First-principles data

Formula & Symmetry & Case & Method & Remark & ²⁹Si a_iso [MHz] & ²⁹Si anisotropic hyperfine parameter b (with A∥ = a + 2b) [MHz] \\
\hline
4H-SiC & - & vacancy–vacancy complex (V_C–V_C), 4H polytype, charge -1, spin 1/2, on the quasi-cubic site of C and the quasi-cubic site of C, about C1 symmetry, nucleus: Si with 3 C at 1.87 to 1.93 Å, 3.12 Å from the atom with the most spin & PBEsol on HSE06 geometries & the isotropic part lacks core polarization & -94.6 & -7.91 \\
Si & - & Zn–Ge complex (Zn_Si–Ge_Si), charge 0, spin 1, about Cs symmetry, nucleus: Si with 4 Si at 2.36 to 2.37 Å, 6.68 Å from the atom with the most spin, mean of 2 alike & PBEsol on HSE06 geometries & the ground state is unsure; the isotropic part lacks core polarization & -4.74 & -1.88 \\
orthorhombic Si2N2O & Cmc2_1 & Sb at the Si position (Sb_Si), charge 0, spin 1/2, about C1 symmetry, nucleus: Si with 1 O at 1.63 Å and 3 N at 1.69 to 1.72 Å, 3.07 Å from the atom with the most spin & r2SCAN on HSE06 geometries & the isotropic part lacks core polarization & 8.78 & -0.83 \\
beta-Si3N4 & P6_3/m & As at the N position (As_N), charge -3, spin 1/2, on the N site with 3 Si at a mean 1.74 Å, about C1 symmetry, nucleus: Si with 3 N at 1.86 to 1.88 Å, 2.67 Å from the atom with the most spin & DD-PBE0 on HSE06 geometries & this charge is never the stable one; the isotropic part lacks core polarization & 37.8 & -13.5 \\